formula; method; Hf–Cl bond distance (reacting bond, first reactant) [Å]; first-reactant Mayer bond order for the Hf–Cl bond that undergoes reaction; Hirshfeld charge of Hf in the first reactant [e]; internuclear distance of the reacting H–O bond in the second reactant [Å]; Mayer bond order of the reacting H-O bond in the second reactant
the gas-phase protolysis Hf(OH)Cl3 + H2O → Hf(OH)2Cl2 + HCl; ωB97X-D3(BJ); 2.33; 1.11; 0.72; 0.96; 1.00